Calculated properties

Al(CH₃CH(CH₂)CH₃)2F* decomposition to Al(CH₃CH(CH₂)CH₃)F* and CH₃CH(CH₂)CH₃* on the Al-terminated (100) surface of NiAl was studied in optB88-vdW//rev-vdW-DF2 (remark: this method puts whole depositions too far uphill), where its reaction energy (each species adsorbed separately) equals -0.37 eV.